We ran SevenNet-0 (machine-learned potential) on TaCdSe2 [P-6m2] and found that its arithmetic mean of the Voigt and Reuss shear moduli is 22.01 GPa, its E_VRH is 58.20 GPa, its second-order elastic constant C11 is 96.37 GPa, its second-order elastic constant C12 is 47.81 GPa, its second-order elastic constant C13 is 25.91 GPa and its second-order elastic constant C33 is 100.1 GPa.